formula & symmetry & case & expt. & theory & remark & formation enthalpy [eV atom⁻¹] \\
\hline
GeO2 & P41212 & - & GeO2 (hexagonal, P3121): formation enthalpy -551 kJ/mol (298 K) & PW91 & doubtful: it includes the strain energy of another functional's geometry & -1.56 \\
trigonal In2ScAlAs4 & P3m1 & - & - & PBEsol & - & -0.38 \\
3R-MoSSe & R3m & - & - & optB88-vdW & - & -0.85 \\
Sb4AlGaN6 & Cm & - & - & PBE & - & 0.13 \\
MnPdNi6 & P4/mmm & - & - & PBE & - & -0.02 \\
tetragonal AgSnAs & P42/mmc & - & - & PBEsol & - & 0.23 \\
MnPd & P4/mmm & - & - & PBE+rVV10L & - & -0.25 \\
orthorhombic HfGeSi & Fdd2 & - & - & optB88-vdW & - & -0.35 \\
monoclinic SnPtS4 & P2/m & - & - & PBE+D3(BJ) & - & -0.51 \\
orthorhombic Ag5PS4Cl2 & Amm2 & - & - & PBEsol & - & -0.30 \\
SrZnMnF7 & C2 & - & - & PBE+U & - & -3.13 \\
rhombohedral As2Te2S & R3m & - & - & PBE+D3(BJ) & - & -0.04 \\
stannite Cu2MnSnSe4 & - & - & - & RPBE & doubtful: it includes the strain energy of another functional's geometry & -0.27 \\
monoclinic SiGe & Pm & - & - & LDA & - & 0.02 \\
NbCo6Ge3Si3 & P6mm & - & - & PET-OMat-S (machine-learned potential) & - & -0.36 \\
monoclinic Fe2PtNi & P2/m & - & - & PBEsol & doubtful: it includes the strain energy of another functional's geometry & -0.04 \\
tetragonal TiGeO4 & P-421m & - & - & PBE & - & -2.29 \\
Gd2IrCo2Ge5 & Ima2 & - & - & PBE+U & - & -0.61 \\
tetragonal Zn4SnSeTe4 & P4mm & - & - & PET-MAD-S 1.6 (machine-learned potential) & - & -0.06 \\
orthorhombic Ga2B2N3Sb & Pmm2 & - & - & rev-vdW-DF2 & - & 0.21 \\
thiospinel CuCr2S4 & - & relaxed from I41/amd & - & SevenNet-0 (machine-learned potential) & - & -0.67 \\
trigonal MoSeTe & P-3m1 & - & - & rev-vdW-DF2 & - & -0.44 \\
tetragonal CuGaSeTe & P4/mmm & - & - & PBE & - & -0.16 \\
trigonal SrCu2As2 & P-3m1 & - & - & LDA & - & -0.38 \\
rhombohedral GeSi3O8 & R3m & - & - & PBEsol & doubtful: it includes the strain energy of another functional's geometry & -2.42 \\
SbNbAs2I2 & P-6m2 & - & - & PET-MAD-S 1.6 (machine-learned potential) & doubtful: it includes the strain energy of another functional's geometry & -0.11 \\
monoclinic NbWS2Se2 & Cm & - & - & LDA & doubtful: it includes the strain energy of another functional's geometry & -0.93 \\
trigonal Ti2NbMoN4 & P3m1 & - & - & WC & doubtful: it includes the strain energy of another functional's geometry & -1.29 \\
Mg2SiGeO6 & Cm & - & - & LDA & doubtful: it includes the strain energy of another functional's geometry & -2.75 \\
cubic Ba2TiRuO6 & Fm-3m & - & - & PBE & - & -2.48 \\
hexagonal NbW2MoSe8 & P-6m2 & - & - & r2SCAN & doubtful: it includes the strain energy of another functional's geometry & -0.72 \\
TaSbO5 & I4mm & - & - & rSCAN & doubtful: it includes the strain energy of another functional's geometry & -2.11 \\